Calculated properties

Task: estimate the HSE06 result for wurtzite-structure Al0.67Sc0.33N with 12.5% of its cation sites occupied by In (single-domain, fully relaxed Al26Sc16In6N48 supercell, one special quasi-random structure) (remark: the same calculation in r2SCAN+rVV10 missed its lab check).
Answer: piezoelectric charge coefficient (d33) 19.9 pm/V, piezoelectric charge coefficient (d31) -7.4 pm/V, piezoelectric charge coefficient (d15) -2.7 pm/V and effective thin-film piezoelectric constant d33,f, clamped in plane, along c 10.99 pm/V

Q: What does r2SCAN give for HfO2 (polar orthorhombic, Pca2_1) co-doped with Y on 6.25% and Gd on 6.25% of cation sites, with charge-compensating vacancies on 3.12% of the O sublattice (σ = 0, Hf28Y2Gd2O62 SQS (one configuration), monodomain, direction 1 = longest axis, direction 3 = +P defined from the fluorite structure) (remark: not checked against measurements)?
A: The piezoelectric charge coefficient (d33) is -0.9 pm/V, the piezoelectric charge coefficient (d31) is -1.0 pm/V, the piezoelectric charge coefficient (d32) is -2.2 pm/V, the piezoelectric charge coefficient (d15) is 0.4 pm/V, the piezoelectric charge coefficient (d24) is 7.8 pm/V and the effective thin-film piezoelectric constant d33,f, clamped in plane, along c is -1.99 pm/V.

Q: What does r2SCAN+rVV10 give for wurtzite Ga0.75Sc0.25N with Gd on 8.33% of the cation sites (stress-free, one quasi-random Ga32Sc12Gd4N48 cell, single domain) (remark: this method missed its lab check)?
A: The piezoelectric charge coefficient (d33) is 13.9 pm/V, the piezoelectric charge coefficient (d31) is -5.4 pm/V, the piezoelectric charge coefficient (d15) is -4.1 pm/V and the effective thin-film piezoelectric constant d33,f, clamped in plane, along c is 8.22 pm/V.

Task: estimate the r2SCAN result for polar orthorhombic (Pca21) ZrO2 with Sc on 12.5% of the cation sites and F on 6.25% of the anion sites (σ = 0, Zr28Sc4O60F4 SQS (one configuration), monodomain, direction 1 = longest axis, direction 3 = +P defined from the fluorite structure) (remark: not checked against measurements).
Answer: piezoelectric charge coefficient (d33) -1.3 pm/V, piezoelectric charge coefficient (d31) -3.5 pm/V, piezoelectric charge coefficient (d32) -2.9 pm/V, piezoelectric charge coefficient (d15) -4.1 pm/V, piezoelectric charge coefficient (d24) 7.2 pm/V and effective thin-film piezoelectric constant d33,f, clamped in plane, along c -3.17 pm/V

Task: estimate the r2SCAN+rVV10 result for polar orthorhombic (Pca21) ZrO2 with S on 3.12% of the anion sites (0 GPa, relaxed Zr32O62S2 supercell, single domain, 1-axis on the long axis, 3-axis on the polarization vector as defined from cubic fluorite) (remark: not checked against measurements).
Answer: piezoelectric charge coefficient (d33) -3.4 pm/V, piezoelectric charge coefficient (d31) -1.4 pm/V, piezoelectric charge coefficient (d32) -3.8 pm/V, piezoelectric charge coefficient (d15) -2.5 pm/V, piezoelectric charge coefficient (d24) 9.6 pm/V and effective thin-film piezoelectric constant d33,f, clamped in plane, along c -5.21 pm/V

Task: estimate the r2SCAN result for Y-substituted polar orthorhombic HfO2 with Y on 12.5% of cation sites and 3.12% of the O sites vacant to compensate it (σ = 0, Hf28Y4O62 SQS (one configuration), monodomain, direction 1 = longest axis, direction 3 = +P defined from the fluorite structure) (remark: not checked against measurements).
Answer: piezoelectric charge coefficient (d33) -0.7 pm/V, piezoelectric charge coefficient (d31) -0.1 pm/V, piezoelectric charge coefficient (d32) -2.4 pm/V, piezoelectric charge coefficient (d15) 1.5 pm/V, piezoelectric charge coefficient (d24) 8.0 pm/V and effective thin-film piezoelectric constant d33,f, clamped in plane, along c -1.61 pm/V

Q: What does LDA give for wurtzite AlN with In on 12.5% of the cation sites and Gd on 12.5% of the cation sites (stress-free, one quasi-random Al36In6Gd6N48 cell, single domain) (remark: the same calculation in r2SCAN+rVV10 missed its lab check)?
A: The piezoelectric charge coefficient (d33) is 9.1 pm/V, the piezoelectric charge coefficient (d31) is -4.1 pm/V, the piezoelectric charge coefficient (d15) is -5.3 pm/V and the effective thin-film piezoelectric constant d33,f, clamped in plane, along c is 5.82 pm/V.

Task: estimate the HSE06 result for wurtzite-structure Al0.75Sc0.25N with 16.7% of its cation sites occupied by Y (single-domain, fully relaxed Al28Sc12Y8N48 supercell, one special quasi-random structure) (remark: the same calculation in r2SCAN+rVV10 missed its lab check).
Answer: piezoelectric charge coefficient (d33) 27.5 pm/V, piezoelectric charge coefficient (d31) -10.5 pm/V, piezoelectric charge coefficient (d15) -3.1 pm/V and effective thin-film piezoelectric constant d33,f, clamped in plane, along c 13.40 pm/V

Task: estimate the r2SCAN result for polar orthorhombic (Pca21) ZrO2 with Ta on 6.25% of the cation sites and N on 3.12% of the anion sites (stress-free, one quasi-random Zr30Ta2O62N2 cell, single domain, axis 1 the long one and 3 along the polarization as counted from fluorite) (remark: not checked against measurements).
Answer: piezoelectric charge coefficient (d33) -1.6 pm/V, piezoelectric charge coefficient (d31) -5.1 pm/V, piezoelectric charge coefficient (d32) -3.1 pm/V, piezoelectric charge coefficient (d15) -4.8 pm/V, piezoelectric charge coefficient (d24) 9.2 pm/V and effective thin-film piezoelectric constant d33,f, clamped in plane, along c -3.87 pm/V

Q: What does PBEsol give for HfO2 (polar orthorhombic, Pca2_1) co-doped with La on 6.25% and Ce on 3.12% of cation sites, with charge-compensating vacancies on 1.56% of the O sublattice (σ = 0, Hf29La2CeO63 SQS (one configuration), monodomain, direction 1 = longest axis, direction 3 = +P defined from the fluorite structure) (remark: not checked against measurements)?
A: The piezoelectric charge coefficient (d33) is -2.6 pm/V, the piezoelectric charge coefficient (d31) is -2.1 pm/V, the piezoelectric charge coefficient (d32) is -2.0 pm/V, the piezoelectric charge coefficient (d15) is -2.7 pm/V, the piezoelectric charge coefficient (d24) is 7.9 pm/V and the effective thin-film piezoelectric constant d33,f, clamped in plane, along c is -3.92 pm/V.

Task: estimate the r2SCAN+rVV10 result for wurtzite-structure AlN containing 12.5 at.% strontium and 12.5 at.% zirconium relative to total cations (single-domain, fully relaxed Al36Sr6Zr6N48 supercell, one special quasi-random structure) (remark: this method missed its lab check).
Answer: piezoelectric charge coefficient (d33) 8.5 pm/V, piezoelectric charge coefficient (d31) -3.8 pm/V, piezoelectric charge coefficient (d15) -4.5 pm/V and effective thin-film piezoelectric constant d33,f, clamped in plane, along c 5.34 pm/V

Q: What does LDA give for polar orthorhombic (Pca21) HfO2 with Sc on 3.12% of the cation sites and Ta on 3.12% of the cation sites (σ = 0, Hf30ScTaO64 SQS (one configuration), monodomain, direction 1 = longest axis, direction 3 = +P defined from the fluorite structure) (remark: not checked against measurements)?
A: The piezoelectric charge coefficient (d33) is -2.5 pm/V, the piezoelectric charge coefficient (d31) is -1.6 pm/V, the piezoelectric charge coefficient (d32) is -1.8 pm/V, the piezoelectric charge coefficient (d15) is -1.7 pm/V, the piezoelectric charge coefficient (d24) is 7.4 pm/V and the effective thin-film piezoelectric constant d33,f, clamped in plane, along c is -3.61 pm/V.

Q: What does HSE06 give for polar orthorhombic (Pca21) ZrO2 with Y on 6.25% of the cation sites and Ta on 6.25% of the cation sites (σ = 0, Zr28Y2Ta2O64 SQS (one configuration), monodomain, direction 1 = longest axis, direction 3 = +P defined from the fluorite structure) (remark: not checked against measurements)?
A: The piezoelectric charge coefficient (d33) is -1.7 pm/V, the piezoelectric charge coefficient (d31) is -4.9 pm/V, the piezoelectric charge coefficient (d32) is -2.3 pm/V, the piezoelectric charge coefficient (d15) is -4.1 pm/V, the piezoelectric charge coefficient (d24) is 7.6 pm/V and the effective thin-film piezoelectric constant d33,f, clamped in plane, along c is -3.71 pm/V.

Task: estimate the LDA result for Zn-substituted polar orthorhombic Hf0.5Zr0.5O2 with Zn on 9.38% of cation sites and 4.69% of the O sites vacant to compensate it (σ = 0, Zr15Hf14Zn3O61 SQS (one configuration), monodomain, direction 1 = longest axis, direction 3 = +P defined from the fluorite structure) (remark: not checked against measurements; linear only in small strains).
Answer: piezoelectric charge coefficient (d33) -3.1 pm/V, piezoelectric charge coefficient (d31) 5.4 pm/V, piezoelectric charge coefficient (d32) -4.7 pm/V, piezoelectric charge coefficient (d15) 9.9 pm/V, piezoelectric charge coefficient (d24) 17.1 pm/V and effective thin-film piezoelectric constant d33,f, clamped in plane, along c -3.08 pm/V

Task: estimate the PBEsol result for Cr-substituted polar orthorhombic Hf0.5Zr0.5O2 with Cr on 6.25% of cation sites and 1.56% of the O sites vacant to compensate it (σ = 0, Hf15Zr15Cr2O63 SQS (one configuration), monodomain, direction 1 = longest axis, direction 3 = +P defined from the fluorite structure) (remark: not checked against measurements).
Answer: piezoelectric charge coefficient (d33) -3.0 pm/V, piezoelectric charge coefficient (d31) -2.0 pm/V, piezoelectric charge coefficient (d32) -1.8 pm/V, piezoelectric charge coefficient (d15) -2.8 pm/V, piezoelectric charge coefficient (d24) 7.6 pm/V and effective thin-film piezoelectric constant d33,f, clamped in plane, along c -4.24 pm/V

Task: estimate the r2SCAN result for polar orthorhombic (Pca21) HfO2 with Ta on 12.5% of the cation sites and compensating vacancies on 3.12% of the cation sites (stress-free, one quasi-random Hf27Ta4O64 cell, single domain, axis 1 the long one and 3 along the polarization as counted from fluorite) (remark: not checked against measurements).
Answer: piezoelectric charge coefficient (d33) -1.5 pm/V, piezoelectric charge coefficient (d31) -5.4 pm/V, piezoelectric charge coefficient (d32) -2.6 pm/V, piezoelectric charge coefficient (d15) -3.4 pm/V, piezoelectric charge coefficient (d24) 5.2 pm/V and effective thin-film piezoelectric constant d33,f, clamped in plane, along c -3.64 pm/V

Q: What does PBEsol give for wurtzite-structure AlN containing 8.33 at.% gallium and 8.33 at.% lanthanum relative to total cations (single-domain, fully relaxed Al40Ga4La4N48 supercell, one special quasi-random structure) (remark: the same calculation in r2SCAN+rVV10 missed its lab check)?
A: The piezoelectric charge coefficient (d33) is 7.2 pm/V, the piezoelectric charge coefficient (d31) is -3.1 pm/V, the piezoelectric charge coefficient (d15) is -6.1 pm/V and the effective thin-film piezoelectric constant d33,f, clamped in plane, along c is 5.11 pm/V.

Q: What does r2SCAN give for polar orthorhombic (Pca21) Hf0.5Zr0.5O2 with Sc on 6.25% of the cation sites, compensating vacancies on 1.56% of the O sites and uncompensated vacancies on 3.12% of the O sites (stress-free, one quasi-random Hf15Zr15Sc2O61 cell, single domain, axis 1 the long one and 3 along the polarization as counted from fluorite) (remark: not checked against measurements)?
A: The piezoelectric charge coefficient (d33) is -2.5 pm/V, the piezoelectric charge coefficient (d31) is -2.9 pm/V, the piezoelectric charge coefficient (d32) is -2.0 pm/V, the piezoelectric charge coefficient (d15) is -3.1 pm/V, the piezoelectric charge coefficient (d24) is 7.5 pm/V and the effective thin-film piezoelectric constant d33,f, clamped in plane, along c is -4.01 pm/V.

Q: What does r2SCAN+rVV10 give for wurtzite AlN with Sc on 25% of the cation sites (stress-free, one quasi-random Al36Sc12N48 cell, single domain)?
A: The piezoelectric charge coefficient (d33) is 14.8 pm/V, the piezoelectric charge coefficient (d31) is -5.5 pm/V, the piezoelectric charge coefficient (d15) is -2.5 pm/V and the effective thin-film piezoelectric constant d33,f, clamped in plane, along c is 9.06 pm/V.

Q: What does HSE06 give for ZrO2 (polar orthorhombic, Pca2_1) co-doped with Al on 6.25% and Sc on 6.25% of cation sites, with charge-compensating vacancies on 3.12% of the O sublattice (σ = 0, Zr28Al2Sc2O62 SQS (one configuration), monodomain, direction 1 = longest axis, direction 3 = +P defined from the fluorite structure) (remark: not checked against measurements; the polar phase is strongly distorted; a more distorted form of the stress-free polar phase is lower)?
A: The piezoelectric charge coefficient (d33) is -4.1 pm/V, the piezoelectric charge coefficient (d31) is -2.3 pm/V, the piezoelectric charge coefficient (d32) is -1.6 pm/V, the piezoelectric charge coefficient (d15) is -1.4 pm/V, the piezoelectric charge coefficient (d24) is 11.2 pm/V and the effective thin-film piezoelectric constant d33,f, clamped in plane, along c is -5.11 pm/V.

Task: estimate the r2SCAN+rVV10 result for polar orthorhombic (Pca21) HfO2 with Zr on 25% of the cation sites (σ = 0, Hf24Zr8O64 SQS (one configuration), monodomain, direction 1 = longest axis, direction 3 = +P defined from the fluorite structure) (remark: not checked against measurements).
Answer: piezoelectric charge coefficient (d33) -2.2 pm/V, piezoelectric charge coefficient (d31) -2.4 pm/V, piezoelectric charge coefficient (d32) -2.1 pm/V, piezoelectric charge coefficient (d15) -2.4 pm/V, piezoelectric charge coefficient (d24) 6.9 pm/V and effective thin-film piezoelectric constant d33,f, clamped in plane, along c -3.65 pm/V

Q: What does r2SCAN give for wurtzite Al0.75Sc0.25N with Ga on 50% of the cation sites (stress-free, one quasi-random Ga24Sc12Al12N48 cell, single domain) (remark: the same calculation in r2SCAN+rVV10 missed its lab check)?
A: The piezoelectric charge coefficient (d33) is 9.3 pm/V, the piezoelectric charge coefficient (d31) is -3.7 pm/V, the piezoelectric charge coefficient (d15) is -2.9 pm/V and the effective thin-film piezoelectric constant d33,f, clamped in plane, along c is 5.97 pm/V.

Q: What does HSE06 give for wurtzite Al0.75Sc0.25N with Zr on 12.5% of the cation sites and compensating vacancies on 4.17% of the cation sites (stress-free, one quasi-random Al28Sc12Zr6N48 cell, single domain) (remark: the same calculation in r2SCAN+rVV10 missed its lab check)?
A: The piezoelectric charge coefficient (d33) is 26.9 pm/V, the piezoelectric charge coefficient (d31) is -8.9 pm/V, the piezoelectric charge coefficient (d15) is -1.5 pm/V and the effective thin-film piezoelectric constant d33,f, clamped in plane, along c is 15.48 pm/V.

Task: estimate the r2SCAN+rVV10 result for Ba-substituted polar orthorhombic HfO2 with Ba on 9.38% of cation sites and 4.69% of the O sites vacant to compensate it (σ = 0, Hf29Ba3O61 SQS (one configuration), monodomain, direction 1 = longest axis, direction 3 = +P defined from the fluorite structure) (remark: not checked against measurements; a more distorted form of the stress-free polar phase is lower).
Answer: piezoelectric charge coefficient (d33) -3.6 pm/V, piezoelectric charge coefficient (d31) -2.7 pm/V, piezoelectric charge coefficient (d32) -3.6 pm/V, piezoelectric charge coefficient (d15) -2.9 pm/V, piezoelectric charge coefficient (d24) 4.0 pm/V and effective thin-film piezoelectric constant d33,f, clamped in plane, along c -5.60 pm/V

Q: What does LDA give for hexagonal wurtzite Al0.67Sc0.33N with compensating cation and N vacancies at sublattice site fractions of 2.08% and 2.08% respectively (single-domain, fully relaxed Al31Sc16N47 supercell, one special quasi-random structure)?
A: The piezoelectric charge coefficient (d33) is 45.0 pm/V, the piezoelectric charge coefficient (d31) is -15.1 pm/V, the piezoelectric charge coefficient (d15) is -2.3 pm/V and the effective thin-film piezoelectric constant d33,f, clamped in plane, along c is 19.69 pm/V.

Q: What does LDA give for polar o-phase HfO2 (Pca2_1) doped with Sc on 6.25% of cation sites, with 1.56% of the O sites vacant for charge compensation and a further 1.56% vacant uncompensated (σ = 0, Hf30Sc2O62 SQS (one configuration), monodomain, direction 1 = longest axis, direction 3 = +P defined from the fluorite structure) (remark: not checked against measurements)?
A: The piezoelectric charge coefficient (d33) is -2.8 pm/V, the piezoelectric charge coefficient (d31) is -0.9 pm/V, the piezoelectric charge coefficient (d32) is -1.8 pm/V, the piezoelectric charge coefficient (d15) is -1.2 pm/V, the piezoelectric charge coefficient (d24) is 8.4 pm/V and the effective thin-film piezoelectric constant d33,f, clamped in plane, along c is -3.69 pm/V.

Q: What does HSE06 give for wurtzite GaN with Li on 4.17% of the cation sites and P on 4.17% of the cation sites (stress-free, one quasi-random Ga44Li2P2N48 cell, single domain) (remark: the same calculation in r2SCAN+rVV10 missed its lab check)?
A: The piezoelectric charge coefficient (d33) is 2.6 pm/V, the piezoelectric charge coefficient (d31) is -1.4 pm/V, the piezoelectric charge coefficient (d15) is -2.9 pm/V and the effective thin-film piezoelectric constant d33,f, clamped in plane, along c is 1.94 pm/V.

Q: What does r2SCAN+rVV10 give for wurtzite-structure Al0.83Sc0.17N with 12.5% of its cation sites occupied by Gd (single-domain, fully relaxed Al34Sc8Gd6N48 supercell, one special quasi-random structure) (remark: this method missed its lab check)?
A: The piezoelectric charge coefficient (d33) is 15.7 pm/V, the piezoelectric charge coefficient (d31) is -6.2 pm/V, the piezoelectric charge coefficient (d15) is -3.5 pm/V and the effective thin-film piezoelectric constant d33,f, clamped in plane, along c is 9.16 pm/V.

Task: estimate the r2SCAN result for wurtzite Al0.75Sc0.25N with In on 16.7% of the cation sites (stress-free, one quasi-random Al28Sc12In8N48 cell, single domain) (remark: the same calculation in r2SCAN+rVV10 missed its lab check).
Answer: piezoelectric charge coefficient (d33) 12.3 pm/V, piezoelectric charge coefficient (d31) -4.9 pm/V, piezoelectric charge coefficient (d15) -3.3 pm/V and effective thin-film piezoelectric constant d33,f, clamped in plane, along c 7.55 pm/V

Q: What does HSE06 give for polar orthorhombic (Pca21) HfO2 with Sc on 3.12% of the cation sites and H on 1.56% of the anion sites (σ = 0, Hf31ScO63H SQS (one configuration), monodomain, direction 1 = longest axis, direction 3 = +P defined from the fluorite structure) (remark: not checked against measurements)?
A: The piezoelectric charge coefficient (d33) is -1.5 pm/V, the piezoelectric charge coefficient (d31) is -3.7 pm/V, the piezoelectric charge coefficient (d32) is -1.6 pm/V, the piezoelectric charge coefficient (d15) is -3.3 pm/V, the piezoelectric charge coefficient (d24) is 5.2 pm/V and the effective thin-film piezoelectric constant d33,f, clamped in plane, along c is -2.95 pm/V.

Task: estimate the HSE06 result for polar orthorhombic (Pca21) ZrO2 with Y on 6.25% of the cation sites and F on 3.12% of the anion sites (stress-free, one quasi-random Zr30Y2O62F2 cell, single domain, axis 1 the long one and 3 along the polarization as counted from fluorite) (remark: not checked against measurements).
Answer: piezoelectric charge coefficient (d33) -1.5 pm/V, piezoelectric charge coefficient (d31) -4.2 pm/V, piezoelectric charge coefficient (d32) -2.4 pm/V, piezoelectric charge coefficient (d15) -4.2 pm/V, piezoelectric charge coefficient (d24) 7.1 pm/V and effective thin-film piezoelectric constant d33,f, clamped in plane, along c -3.40 pm/V

Q: What does r2SCAN give for ZrO2 (polar orthorhombic, Pca2_1) co-doped with Gd on 6.25% and Ga on 6.25% of cation sites, with charge-compensating vacancies on 3.12% of the O sublattice (σ = 0, Zr28Gd2Ga2O62 SQS (one configuration), monodomain, direction 1 = longest axis, direction 3 = +P defined from the fluorite structure) (remark: not checked against measurements; uncertain, as one strain is very soft; functionals disagree widely)?
A: The piezoelectric charge coefficient (d33) is 19.0 pm/V.